amorphous InGaZnO4 of low density (5.24 g/cm³), O atom (bonded to 1 Ga and 2 Zn; 2.96 Å from the defect) at an O vacancy holding two H (charge +2; as one H on metal and a hydroxyl; the missing O was bonded to 2 Ga and 1 Zn; nearest metals Ga at 1.8 Å, Zn at 2.0 Å, Ga at 2.7 Å, Zn at 3.1 Å and Zn at 3.6 Å); r2SCAN (remark: not checked against measurements; a learned potential made the glass; without the cell's charged background, about 0.2 eV higher per unit of positive charge; with the core hole its sign may differ); O 1s BE shift (initial state only) vs. mean O BE of the defect-free film: 0.21 eV; O 1s binding energy shift in the initial-state approximation, relative to the same atom without the defect: 0.46 eV
reaction Al(N(CH3)2)(CH3)* → Al(N(CH3)2)* + CH3* on Mo(110); optB88-vdW//rev-vdW-DF2 (remark: this method puts whole depositions too far uphill); reaction energy with each species adsorbed separately: -0.09 eV
Sn_2 cluster on the clean MgO(100) surface, lowest form found, unreacted with the surface; HSE06+D3(BJ)//r²SCAN+rVV10 (remark: the same calculation in r2SCAN+rVV10 missed its lab check; the program warned about an electronic state); energy gain per atom on clustering of isolated adatoms (positive if clustering is favourable): 0.87 eV; energy required to detach a single atom from the cluster onto the bare surface as an isolated adatom: 1.74 eV
amorphous HfO2 on an amorphous InGaZn4O7 substrate, O atom (bonded to 3 Hf at 1.94 to 2.21 Å; 3.2 Å from the defect's centre; 1.9 Å into the amorphous HfO2 from the interface) at an O vacancy with 2 N in place of 2 O beside it (charge +2; 0.8 Å into the amorphous InGaZn4O7 from the interface) in a stack; PBEsol ΔSCF on HSE06 geometries (remark: atoms' shifts narrowly missed their lab check; one small model of the interface; includes a wider rearrangement of the stack; atoms move off their sites); ΔEB(O 1s) relative to the same atom in the defect-free system: 0.80 eV; initial-state term of ΔEB(O 1s) relative to the same atom in the defect-free model: 0.71 eV; ΔEB^final(O 1s), screening term only, vs. the same atom without the defect: 0.09 eV
Al2La in Fd-3m, No. 227, La-on-Al antisite; r²SCAN + dilute-defect thermodynamics (remark: not checked against measurements); effective formation energy at 300 °C in the stoichiometric crystal: 2.10 eV; effective defect formation energy E_f,eff from the local Arrhenius slope of concentration at 300 °C, off-stoichiometric with 0.2 at.% excess Al: 3.82 eV; effective defect formation energy E_f,eff from the local Arrhenius slope of concentration at 300 °C, off-stoichiometric with 0.2 at.% excess La: 0.00 eV
the reaction Al(CH3)* → Al* + CH3* on Al/Co-terminated CoAl(110); rev-vdW-DF2 (remark: this method puts whole depositions too far uphill); reaction energy with each species adsorbed separately: 0.53 eV
monoclinic HfO2 in P21/c, Si on Hf's site next to interstitial H, charge 0, spin 1/2, about C1 symmetry, nucleus: Si with 3 O at 1.64 to 1.67 Å, part of the defect and with the most spin; HSE06 (remark: this charge is never the stable one); spin density integrated over the atom's Voronoi cell: 0.382 electrons; s-projected spin magnetization within the atom's PAW sphere: 0.120 electrons; net p-electron spin within the atom's projector augmented-wave sphere: 0.159 electrons; Nd↑ − Nd↓ in the atom's PAW sphere: 0.018 electrons
Sn–N bond-breaking step in wet etching of surface-oxidized tin nitride by aqueous H2O2 (Sn(OH)3-NHSn(OH)3 cluster, no O–O scission), 3 further explicit waters, etchant at 1 mol/L, a path on which the metal first binds the new group; PBE0-D3(BJ)/SMD//B3LYP-D4 (remark: this method missed its lab check; a lower path may exist; the metal has fewer neighbors than in many solids, so may react far more easily than its film; the metal may hold too few waters; ωB97M-V's barriers on metals are below measured ones; forms with a further bridge, which can be much lower, were left out); Gibbs energy of activation at 25 °C taken as the largest increase from the reactants or any preceding minimum: 104.7 kJ/mol; lg(k/s⁻¹) per bond from Eyring theory at 25 °C and c(etchant) = 1 mol/L: -5.6
ZnCl⁻ formation through loss of neutral O2CH in DEA to gaseous ZnCl(O2CH); PBE0-D3(BJ)//ωB97X-D3(BJ) (remark: not checked against measurements); minimum energy thermochemically required for the reaction at 0 K: 2.14 eV
In-Zn-O in the amorphous phase (In:Zn at. ratio 1:2), O atom (bonded to 1 In and 3 Zn; 2.94 Å from the defect) at an O vacancy (charge 0; the missing O was bonded to 2 In and 2 Zn; nearest metals In at 2.0 Å, Zn at 2.0 Å, Zn at 2.1 Å, In at 2.4 Å and Zn at 3.4 Å); HSE06 on r²SCAN geometries (remark: such values missed their lab check; a learned potential made the glass; it may ionize in a larger cell); NQCC C_Q for ¹⁷O: -4.38 MHz
2H-WS2, complex of C replacing S and a S vacancy, 2H polytype, at the measured lattice, charge 0, atom: W with 1 C at 1.97 Å and 4 S at 2.37 to 2.39 Å, 2.0 Å from the defect; r2SCAN; net Bader charge on W in the ground state: 1.41 e; change in W Bader charge relative to the perfect crystal: 0.03 e
NbSi2 in P6222, No. 180, Pt replacing Nb; r2SCAN; relaxation volume in a 243-site supercell: -2.6 Å^3; minimum interatomic distance between the defect atom and Si: 2.63 Å; Q_Bader(Pt), defect atom: -1.06 e
OH-terminated amorphous Al2O3 (7.2 OH nm⁻²), reaction Ru(tmm)(CO)3 → Ru(tmm)(CO)2* + CO (Ru(tmm)(CO)3 = tricarbonyl(trimethylenemethane)ruthenium) at a full inhibitor layer of acetic acid (bound by AcOH + OH* → C2H3O2* + H2O; 5.4 per nm²), less one molecule per cell,, 1.11 nm² cell, gas at 10 Pa; transition-state theory on optB88-vdW//r²SCAN+rVV10 (remark: not checked against measurements; from a constrained structure, not a true saddle; one patch of a glass that a learned potential made; the reference layer relaxed to a lower form; the slab has a lower form; with estimated vibrations); log k (base 10, k in s⁻¹) for the surface reaction from the adsorbed state at 250 °C: -17.8
amorphous In-Ga oxide (In:Ga = 1:2), H atom (neighbours Ga at 1.58 Å (which has 3 O), In at 2.20 Å (5 O); nearest O at 2.69 and 2.73 Å) at an O vacancy holding one H (charge 0; as H on metal; the missing O was bonded to 2 In and 1 Ga; nearest metals Ga at 1.6 Å, In at 2.2 Å, In at 2.7 Å, Ga at 3.1 Å and Ga at 3.4 Å); HSE06 on r²SCAN geometries (remark: a learned potential made the glass; this form is never the stable one in HSE06); s-projected atomic spin population (PAW sphere): 0.007 electrons
the reaction CH3NCH2* → CH2NCH2* + H* on Si-terminated PtSi(011) (axes b < a < c); RPBE//rev-vdW-DF2 (remark: not checked against measurements); reaction energy with each species adsorbed separately: 0.39 eV
SrTiO3–BaZrO3 perovskite superlattice with (110) orientation, 3 and 1 cation planes in turn, stress-free; PBEsol (remark: not checked against measurements); ΔE vs. 0.75 SrTiO3 (perovskite) + 0.25 BaZrO3 (perovskite): 112.7 meV per formula unit
methylated a-SiO2 (SiOCH model) with 2.8 Si-CH3 and 1.4 OH per nm², RuO4 adsorbed on a full inhibitor layer of butanoic acid (bound by nPrCOOH + OH* → C4H7O2* + H2O; 0.7 per nm²), 1.45 nm² cell, gas at 10 Pa; transition-state theory on ωB97M-V//r²SCAN+rVV10 (remark: not checked against measurements; one patch of a glass that a learned potential made; the slab may have a lower form; with estimated vibrations); log10 θeq of the intact molecule at 250 °C, neglecting reactions: -8.1
1H-WSe2 monolayer, free-standing, with one top-side Se point vacancy and one Mo atom; HSE06+rVV10 on r²SCAN+rVV10 geometries (remark: the same calculation in r2SCAN+rVV10 missed its lab check); E_bind at the most favourable binding site, free-atom reference, positive when bound: 3.83 eV; energy of the lowest-energy site referenced to the adatom on the pristine sheet: -3.08 eV
reaction [BiF4(H2O)]⁻ + F⁻ ⇌ [BiF5]²⁻ + H2O in aqueous solution; DLPNO-CCSD(T)/CBS//B3LYP-D4 plus ωB97M-V/SMD solvation with no outer waters (remark: the same calculation in ωB97M-V/SMD missed its lab check; the method's mean absolute error on like measurements is 9.5 log units); log₁₀ K_bind (25 °C): 9.0
aluminum adatom on the calcium-terminated (311) face of C15-type Al2Ca, ideal cut, lowest-energy termination; PBEsol (remark: not checked against measurements; this ideal face wouldn't be stable in equilibrium); effective formation energy at 300 °C relative to the stoichiometric bulk crystal: 0.15 eV
shorted metal-ferroelectric-metal structure of Pca2_1 Hf0.5Zr0.5O2(111) with Ru(0001) as top and bottom electrodes, 6 cation planes thick, ordered alloy, hcp Ru strained to fit the film, abrupt single-domain model, polarization counted from cubic fluorite, with 1/4 O added for each outermost cation at its top interface, polarized toward the top interface; PBEsol on r²SCAN+rVV10 geometries (remark: not checked against measurements; includes any change in the interface's reconstruction); uncorrected ΔEox (stoichiometric → oxidised interface, vs. O2 at 0 K): -3.17 eV per O added
gas-phase abstraction from GeCl4 by SiCl3 to form GeCl3 and SiCl4; transition-state theory with Eckart tunneling on PBE0-D3(BJ)//ωB97X-D3(BJ); log10 of the high-pressure-limit rate constant (cm³ molecule⁻¹ s⁻¹) at 100 °C: -15.6; log10 of the high-pressure-limit rate constant (cm³ molecule⁻¹ s⁻¹) at 200 °C: -15.3; log10 of the high-pressure-limit rate constant (cm³ molecule⁻¹ s⁻¹) at 300 °C: -15.1; log10 of the high-pressure-limit rate constant (cm³ molecule⁻¹ s⁻¹) at 400 °C: -15.0
clean Ru(0001) surface, reaction Ru(chd)(CO)3 → Ru(chd)(CO)2* + CO* (Ru(chd)(CO)3 = tricarbonyl(1,3-cyclohexadiene)ruthenium) at a full inhibitor layer of aniline (bound by aniline → C6H6N* + ½ H2; 1.9 per nm²), less one molecule per cell,, 1.57 nm² cell; optB88-vdW//r²SCAN+rVV10 (remark: not checked against measurements); saddle-point energy relative to the isolated reactants: -3.56 eV; surface reaction barrier starting from the adsorbed state: 0.05 eV; TS energy on the inhibited surface relative to that on the uninhibited surface, each at its best site: -0.33 eV; reaction energy with the products still adsorbed, referenced to the separated reactants: -4.07 eV
gas-phase electron-impact dissociative ionization SiHFBr2 + e⁻ → Br⁺ + SiHFBr + 2e⁻; r²SCAN-D4//ωB97X-D3(BJ) (remark: not checked against measurements); minimum energy thermochemically required for the reaction at 0 K: 15.80 eV